| formula | case | method | remark | energy of the separated products relative to the separated reactants [eV] |
|---|---|---|---|---|
| β-Si<sub>3</sub>N<sub>4</sub>(0001) with 6.0 OH/nm² and 6.0 NH/nm² | reaction O-H* + Hf(NMe2)4 → O-Hf(NMe2)3* + HNMe2 (Hf(NMe2)4 = tetrakis(dimethylamido)hafnium) at a full inhibitor layer of bis(dimethylamino)dimethylsilane (bound by SiMe2(NMe2)2 + H* → SiC4H12N* + C2H7N; 2.0 per nm²), cell footprint 1.50 nm² | optB88-vdW//r²SCAN+rVV10 | not checked against measurements; the separated products may be too high; the slab has a lower form | 0.82 |